At the r2SCAN level, Ga substituting for In (GaIn) in wurtzite indium mononitride (space group P63mc) (neutral) shows an off-center displacement of Ga of 0.01 Å.

According to r²SCAN+rVV10, the etch step (*Si)3Si• + CH2F2(g) → (*Si)3SiF + CH2F(g) (the dangling bond taking F from CH2F2) on Si(111) with a full layer of F, one on each top Si atom (1.15 nm² cell) has a product-state length of the new Si-F bond of 1.60 Å.

At the PBE0-D3(BJ)//ωB97X-D3(BJ) level, the reaction TaH2(g) + e⁻ → TaH(g) + H⁻(g) (remark: not checked against measurements; a ground state's spin is unsure) shows a minimum energy thermochemically required for the reaction at 0 K of 2.37 eV.

At the r2SCAN level, the I3 stacking fault, also called T2, on the (0001) plane in carborundum (SiC) (space group P63mc) shows a normal displacement across the fault (positive for expansion) of -0.018 Å and a potential energy offset for electrons across the fault, cation-face side minus anion-face side of -0.253 eV.

At the LDA level, wurtzite AlN with Sc on 20.8% of the cation sites (stress-free, one quasi-random Al38Sc10N48 cell, uniform polarization reversal through the layered hexagonal structure) shows a P_sp (half the switching charge along c) of 120.9 μC/cm².

At the r²SCAN with HSE06 band edges + a polaron self-interaction correction level, K on Al's site in zinc-blende AlAs (space group F-43m) (in the growth that favours it most, with chemical potentials relative to the elements of -1.03 eV for K and -1.03 eV for Al) (remark: not converged with the cell's size; not checked against measurements) shows a ΔE_f(q = -1) with the Fermi energy at the VBM of 4.65 eV and a formation energy with the Fermi level at midgap of 3.60 eV.

According to HSE06, a vacancy of Si in zinc-blende SiGe (space group F-43m) (an ordered alloy, charge -2, spin 1, about C3v symmetry, nucleus: Ge with 4 Si at 2.40 to 2.42 Å, 4.12 Å from the atom with the most spin, mean of 6 alike) (remark: the ground state is unsure) has a spin density integrated over the atom's Voronoi cell of 0.031 electrons, a local s-channel spin population (PAW-sphere projection) of 0.003 electrons, an integrated p spin density inside the atomic PAW sphere of 0.017 electrons and a d-projected spin magnetization within the atom's PAW sphere of 0.001 electrons.

At the LAK on r²SCAN geometries level, an O atom (neighbours Ga at 1.88 Å (which has 3 O), Ga at 1.91 Å (4 O), Zn at 2.11 Å (4 O); 2.83 Å from the defect) at an O vacancy holding one H (charge 0; as H on metal; the missing O was bonded to 1 Ga and 3 Zn; nearest metals Zn at 2.0 Å, Zn at 2.0 Å, Ga at 2.0 Å, Zn at 2.1 Å and Zn at 3.6 Å) in amorphous Ga-Zn oxide (Ga:Zn = 1:1) (remark: a learned potential made the glass; this form is never the stable one in HSE06) shows a l = 0 component of the spin population in the atom's PAW augmentation sphere of 0.011 electrons and a p component of the local spin magnetization in the PAW sphere of 0.090 electrons.

At the LAK on r²SCAN geometries level, an H atom (neighbours Zn at 1.68 Å (which has 4 O), Ga at 2.11 Å (5 O); nearest O at 2.34 and 2.36 Å) with the most spin in its sphere at interstitial H (charge 0; as H on metal; nearest metals Zn at 1.7 Å, Ga at 2.1 Å, Ga at 2.6 Å, In at 2.9 Å and In at 3.3 Å) in non-crystalline InGaZnO4 formed by cooling at 3 kelvin per picosecond (remark: a learned potential made the glass; the structure isn't a minimum in HSE06; this form is never the stable one in HSE06) shows a l = 0 component of the spin population in the atom's PAW augmentation sphere of 0.205 electrons.

At the optB88-vdW//r²SCAN+rVV10 level, the reaction Ru(EtCp)2 → C14H17Ru* + H* (by C-H scission; Ru(EtCp)2 = bis(ethylcyclopentadienyl)ruthenium) at a full inhibitor layer of aniline (bound by aniline → C6H6N* + ½ H2; 5.4 per nm²), less one molecule per cell, on clean Cu(111) (1.48 nm² cell) (remark: not checked against measurements) shows an apparent activation energy relative to the separated reactants of 1.62 eV, an E_a from the adsorbed state of 2.52 eV, a change in transition-state energy due to the inhibitor (inhibited − uninhibited, most favorable site on each) of 1.45 eV and a ΔE, separated reactants → adsorbed products of 1.24 eV.

According to RPBE on r²SCAN+rVV10 geometries, single Li atom on freestanding pristine monolayer 1H-MoS2 (remark: the same calculation in r2SCAN+rVV10 missed its lab check) has a depth of the deepest binding site below the free-atom energy (positive if bound) of 1.41 eV and an energy at the top of the pass-through barrier, relative to the atom far from the sheet of 2.91 eV.

According to rev-vdW-DF2, an ordered monolayer of the carboxylic acid C7H6O2 (R-COOH → RCOO* + H*, R = phenyl, H* on a surface anion) on clean α-Al2O3(0001) surface (remark: this kind of calculation missed its lab check) has a packing density with the lowest energy per molecule among 2.56, 3.41 and 5.11 of 3.41 molecules/nm².

At the transition-state theory on optB88-vdW//r²SCAN+rVV10 level, bis(2,4-dimethylpentadienyl)ruthenium adsorbed on a full inhibitor layer of acetic acid (bound by AcOH + NH2* → C2H3O2* + NH3; 4.3 per nm²) on NH2/NH-terminated amorphous Si3N4 (4.3 NH2/nm², 4.3 NH/nm²) (1.16 nm² cell) (remark: not checked against measurements; one patch of a glass that a learned potential made; the slab has a lower form; with estimated vibrations) shows an Arrhenius desorption activation energy of the intact molecule at 250 °C of 0.92 eV, a log10 of the molecular desorption rate constant in s⁻¹ at 150 °C of 8.0, a log10 of the molecular desorption rate constant in s⁻¹ at 250 °C of 10.1 and a log10 of the molecular desorption rate constant in s⁻¹ at 350 °C of 11.5.

According to B3LYP-D4/C-PCM with no outer waters, aqueous-phase [Fe(C2H4N4)(OH)(H2O)4]2+ (octahedral, sextet, ligand bound by 1 ring N, protonated at ring N; ligand, in any protonation state: 3-amino-1,2,4-triazole) has a highest ν_harm of 3812 cm-1.

According to r²SCAN+rVV10, an inhibitor layer of CF3COOH (bound by CF3COOH → C2OF3* + O* + ½ H2) on clean Mo(110) (1.54 nm² cell, 0.7 molecules per nm²) (remark: the first product reacted further) has a mean O–Mo bond distance between adsorbate and surface of 2.11 Å, a mean C–Mo bond distance between adsorbate and surface of 2.28 Å, a mean Q_Bader of a molecule's largest adsorbed fragment of -1.42 e and a Δμ_z of the cell relative to the uninhibited surface, with z along the outward normal and positive meaning positive end outward of -0.19 e Å.

At the ωB97M-V//ωB97X-D3(BJ) level, the reaction ZrF4(g) + e⁻ → ZrF3(g) + F⁻(g) (remark: not checked against measurements) shows a minimum energy thermochemically required for the reaction at 0 K of 3.37 eV.

At the PBEsol level, a cluster of 4 Mn atoms on TiN(111) where the next N layer is replaced in full by NH (unreacted with the surface) (remark: the same calculation in r2SCAN+rVV10 missed its lab check; rests on an intact structure that is metastable against reacting with the surface; an idealized termination) shows an energy of the heaped or upright form less the flat-lying form of 0.30 eV.

According to r²SCAN-D4//ωB97X-D3(BJ), the gas-phase dissociative ionization e⁻ + TiEtCl2 → TiEtCl + Cl⁺ + 2 e⁻ (remark: not checked against measurements) has a minimum energy thermochemically required for the reaction at 0 K of 17.97 eV.

According to HSE06 + Boltzmann transport with a constant mean free path, ReAl6 (space group Cmcm) (r2SCAN structure, axes b < a < c) (remark: the same calculation in r2SCAN missed its lab check; the mean Hall coefficient's sign depends on the scattering that is assumed; so anisotropic that a polycrystal's value can lie far from the mean) has a normal Hall coefficient at 295 K (low field along a, negative for n-type conduction) of -1.67 ×10⁻¹⁰ m³/C, a low-field Hall coefficient R_0 for H ∥ b at T = 295 K of -1.89 ×10⁻¹⁰ m³/C, a low-field ordinary Hall coeff. (295 K, B ∥ c, n-type negative) of -1.29 ×10⁻¹⁰ m³/C and an ordinary R_H at 295 K (low-field limit, directional average, negative if electron-like) of -1.61 ×10⁻¹⁰ m³/C.

At the LDA level, a (110)-oriented SrTiO3/BaTiO3 perovskite superlattice (3 and 1 cation planes in turn, stress-free, space group Pm) (remark: not checked against measurements) shows a calculated E_gap of 1.90 eV.

According to r²SCAN+rVV10, the reaction O-H* + HfCp(NMe2)3 → O-Hf(C5H5)(NMe2)2* + HNMe2 (HfCp(NMe2)3 = (cyclopentadienyl)tris(dimethylamido)hafnium) at a full inhibitor layer of hexafluoroacetylacetone (enol) (bound by Hhfac + OH* → C5HO2F6* + H2O; 2.5 per nm²) on amorphous HfO2 with 6.7 OH/nm² (1.19 nm² cell) (remark: not checked against measurements; from a constrained structure, not a true saddle; one patch of a glass that a learned potential made) has an apparent activation energy relative to the separated reactants of 3.71 eV, an E_a from the adsorbed state of 4.46 eV and a change in transition-state energy due to the inhibitor (inhibited − uninhibited, most favorable site on each) of 5.44 eV.

At the HSE06 level, an O vacancy with 2 N in place of 2 O beside it near the interface of amorphous Al2O3 on bixbyite In2O3(001) (0.0 Å into the bixbyite In2O3 from interface 1) (remark: one site in one model; the defect moves or rebonds away from this site) shows a net spin moment of the cell at charge 0 of 0.00 μ_B.

At the r²SCAN+rVV10 level, wz-AlN:Mg,Si with 8.33% Mg and 8.33% Si as percentages of all cation sites (stress-free, one quasi-random Al40Mg4Si4N48 cell, single domain) (remark: not checked against measurements) shows a piezoelectric coefficient e33 of 1.49 C/m², a piezoelectric coefficient e31 of -0.59 C/m², a piezoelectric coefficient e15 of -0.32 C/m² and a piezoelectric modulus e31,f of a laterally clamped film of -1.02 C/m².

At the RPBE on rescaled rev-vdW-DF2 geometries level, B in place of one Si atom 4.4 Å below the Si-terminated tetragonal WSi2(112) surface (remark: the same calculation in rev-vdW-DF2 missed its lab check on pure metals) shows a substitutional incorporation energy (B source: gaseous BH3 minus 3/2 H2, Si sink: crystalline Si) of 0.85 eV.

At the HSE06-D3//r²SCAN+rVV10 level, HF adsorbed on bare In0.5Ga0.5As(110) (coverage 0.69 per nm², intact) (remark: the same calculation in r2SCAN+rVV10 missed its lab check; the alloy is an ordered stand-in) shows an E_ads (negative for stable adsorption) of -0.55 eV.

At the a mean-field microkinetic model on optB88-vdW//rev-vdW-DF2 (worse than guessing on published processes) level, Ru growth on Ru(0001) by thermal ALD, half-cycle A: RuOF4, half-cycle B: (CH3)3CNH2 (doses: 10 Pa for 2 s then 100 Pa for 10 s, with 5 s purges) (remark: this model missed its lab check; no growth of Ru, with solid RuO2 favoured; that may be false, as this functional puts deposition too far uphill) shows a net growth per cycle (GPC) of Ru at 100 °C of 0.00 atoms/nm², a net growth per cycle (GPC) of Ru at 200 °C of 0.00 atoms/nm² and a net growth per cycle (GPC) of Ru at 300 °C of 0.00 atoms/nm².

At the ωB97M-V/SMD//B3LYP-D4 level, OH⁻ attack on the H-rich nitride or polysilazane model cluster SiH(NH2)2-NHSiH3 in water with rupture of the Si–N bond (3 further explicit waters, etchant at 1 mol/L, associative path) (remark: this method missed its lab check; the change with temperature is unreliable; ωB97M-V's Si-N barriers are far below those from measured etch rates) shows a free energy of activation ΔG_act (80 °C, max. rise from reactants or any prior minimum) of 68.9 kJ mol⁻¹ and a log10 of the Eyring rate constant per bond (s⁻¹) at 80 °C and 1 M etchant of 2.7.

At the r2SCAN level, an H atom (of a hydroxyl; nearest O at 1.015 and 1.50 Å; its O has Zn at 1.94 Å (which has 4 O), In at 2.06 Å (3 O)) at interstitial H (charge -1; as a hydroxyl; nearest metals Zn at 2.2 Å, Zn at 2.3 Å, In at 2.5 Å, Zn at 2.7 Å and Zn at 2.9 Å) in amorphous In-Ga-Zn oxide (In:Ga:Zn = 1:1:4) (remark: such values missed their lab check, which had only other elements; a learned potential made the glass; metals trap two of the electrons, and in HSE06 such forms are almost never as stable as charge +1; includes a lasting rearrangement of the glass) shows a C_Q(²H) of 0.156 MHz and an electric field gradient asymmetry parameter of 0.16.

According to PBEsol, interstitial Cu (Cu_i) in cubic diindium trioxide (in the lowest form on its migration path) (remark: not checked against measurements) has a lowest principal value of the force dipole tensor at defect charge q = +1, Fermi level at the top of the valence band (positive when it dilates the crystal) of 7.3 eV, an intermediate principal value of the force dipole tensor (elastic dipole, positive for dilation of the crystal) in the +1 charge state, E_F at the valence band top of 13.6 eV and a largest principal value of the elastic dipole tensor in charge state +1 with the Fermi level at the VBM (positive for lattice expansion) of 14.0 eV.

At the r2SCAN level, a Zn atom (bonded to 3 O; to 4 O without the defect; 2.76 Å from the defect) at an O vacancy holding two H (charge +2; as one H on metal and a hydroxyl; the missing O was bonded to 4 Zn; nearest metals Zn at 2.1 Å, Zn at 2.2 Å, Zn at 2.3 Å, Zn at 2.8 Å and Zn at 3.7 Å) in amorphous oxide of Ga and Zn in the atomic ratio 1:5 (remark: such values missed their lab check; a learned potential made the glass) shows a ⁶⁷Zn C_Q of 57.2 MHz and an electric field gradient asymmetry parameter of 0.14.

At the r²SCAN+rVV10 level, one Sb atom on free-standing graphene with a six-atom hole (one ring) (where it lands) shows a Bader charge on the Sb atom of 0.89 e, an atomic moment of antimony by Hirshfeld analysis of 0.51 μ_B, a total spin magnetic moment of 1 μ_B and a distance of closest approach between Sb and C atoms of 2.13 Å.

At the TASK on r²SCAN+rVV10 geometries level, a shorted capacitor of polar (Pca21) Hf0.5Zr0.5O2 (001) between Mo(110) electrodes (8 cation planes thick, ordered alloy, at -1% biaxial strain, bcc Mo strained to fit the film, abrupt single-domain model, polarization counted from cubic fluorite) (remark: the same calculation in HSE06 missed its lab check) shows an electron barrier Φ_e at the interface with negative bound polarization charge of 2.27 eV, an electron Schottky barrier height with polarization pointing toward the interface of 2.26 eV, a p-type SBH (polarization away from the interface) of 3.09 eV and a hole barrier height for polarization directed toward the interface of 3.10 eV.